Calculations on atomic silicon adsorbed on molybdenum (110) with oxygen preadsorbed at 10.7 atoms/nm² (slab area 1.12 × 10⁻¹⁴ cm² per cell) with RPBE//rev-vdW-DF2 (remark: the same calculation in rev-vdW-DF2 missed its lab check on clean surfaces; the layer has a lower arrangement that the search missed) yield a formation energy referenced to gas-phase SiH₄ and H₂ of -0.09 eV and an adsorption energy penalty vs. the clean surface (positive = weaker binding) of 0.80 eV.